Calculated properties

Crystal  Case  Functional  Remark  Energy change on moving a substitutional solute atom from bulk MoSi2 to the TaN fracture surface [eV]
B substituting for Si at the coincidence interface of tetragonal MoSi2(110) with Ta-terminated WC-type TaN(0001)  1 solute per 0.71 nm², 4:9 surface unit cell match, twist angle 0.1°, TaN strain 2.8% and 2.5%  r2SCAN  not checked against measurements; an idealized interface, with no sites tried inside the TaN; the host has moments that may be an artifact; the conductor would break within itself first  -1.02